r2SCAN+rVV10 on rev-vdW-DF2 geometries predicts that an ordered monolayer of the carboxylic acid C13H23F3O2 (R-COOH → RCOO* + H*, R = 12,12,12-trifluorododecyl, H* on a surface anion) on bare monoclinic ZrO2(-111) (remark: this kind of calculation missed its lab check) has an energetically most favourable coverage on a per-molecule basis, of 2.25 and 4.51 of 2.25 molecules/nm².